Within r²SCAN+rVV10 shifted to the HSE06 gap, SnS (tin sulfide) (P4/m, #83) is found to have an ordinary refractive index at 589 nm of 3.64 and a nc(589 nm) of 3.18. As measured, SnS (orthorhombic) has a refractive index of 3.6 (single crystal, infrared, extrapolated to zero wavelength, excluding lattice and free-carrier parts, infrared reflection).